Simulation summary

| Crystal | Space group | Case | Theory | Remark | Result |
|---|---|---|---|---|---|
| 1T-S₂Ti(0001) | - | - | r²SCAN+D4 | - | specific surface energy 0.1 J m-2 |
| LiO₆ScSi₂ pyroxene(110) | C2/c, no. 15 | - | r2SCAN meta-GGA | - | E_vac − E_VBM 7.2 eV |
| HgMgO₂₄S₆Sn₂ | R3, no. 146 | - | r²SCANh | - | total magnetic moment per atom 0.0 μB per atom |
| zinc-blende CdS | F4̄3m, no. 216 | neutral Cd-site vacancy | r²SCANh | - | vacancy-induced change in total magnetic moment 0.00 Bohr magnetons |
| DyGeTi | P4/nmm, no. 129 | - | r2SCAN meta-GGA | - | crystallographic density Dx 7.49 g/cc; signed distance to the hull of all other phases (positive above) -51 meV/atom; density of states at the Fermi level 0.37 per eV per atom |
| alacranite (As8S9) | P2/c | Sb on S's site | the study of a defect (r²SCAN+rVV10, along one configuration coordinate) | - | defect emission linewidth (FWHM) at T = 300 K 0.25 eV; defect Huang-Rhys factor S 9.5 |
| Ca₃MoO₆ | P2₁/c, no. 14 | - | r2SCAN meta-GGA | - | crystallographic density Dx 4.06 g/cc; signed distance to the hull of all other phases (positive above) 8 meV/atom; crystal binding energy relative to isolated atoms 5.83 eV atom⁻¹ |
| Hf₂HoNaO₆ | Imm2, no. 44 | - | HSE06 hybrid DFT | 4f levels left out | theoretical minimum direct band gap 6.07 eV |